r2SCAN ΔSCF on r2SCAN+rVV10 geometries gives a C atom (in C4H13MoN2O; bonded to 3 H and N; one of 4 alike) of the adsorbed product of the step O-Mo(NMe2)3* + H2O → O-Mo(NMe2)2(OH)* + HNMe2 (earlier: Mo(NMe2)4 binds at O-H and loses NMe2 as HNMe2) on α-cristobalite SiO2(101) surface with 4.9 single silanol groups per nm² (coverage 0.61 per nm²) (remark: not checked against measurements; not fully relaxed in its magnetic state; the product may have lower forms) a C 1s chemical shift of binding energy relative to C bonded to 3 H and N in free-molecule Mo(NMe2)4 of 0.42 eV, an initial-state part of the C 1s shift (relative to C bonded to 3 H and N in gaseous Mo(NMe2)4) of 0.85 eV and a final-state (screening) part of the C 1s shift (relative to C bonded to 3 H and N in gaseous Mo(NMe2)4) of -0.43 eV.
RPBE ΔSCF on r2SCAN+rVV10 geometries predicts that a C atom (in C6H5S; bonded to H and 2 C, and to Ru of the surface; C-C 1.43 to 1.44 Å, C-surface Ru 2.55 Å; one of 2 alike) of reacted PhSH (split into C6H5S (on Ru) and H (on Ru)) on uncovered (0001) face of ruthenium (coverage 0.99 per nm²) (remark: not checked against measurements; other products may be lower) has a core-level C 1s binding-energy shift (relative to C bonded to H and 2 C in gaseous PhSH, a weighted mean over 3 such atoms, after adding the adsorbate-free surface's work function) of -0.73 eV.